Simulation summary

Calculations on a C atom (bonded to 3 H and C) of intact adsorbed EtOH on amorphous Si3N4 surface bearing 4.3 F nm⁻² and 4.3 NH nm⁻² (adsorption density 0.86 nm⁻²) with HSE06 ΔSCF on r2SCAN+rVV10 geometries (remark: its lab check passed, but had no case like this; one small patch, and a learned potential made the glass; the surface is metastable, as it has a lower form) yield a C 1s BE (vs. E_vac of the adsorbate-free surface, one-point calibration to experiment) of 290.79 eV.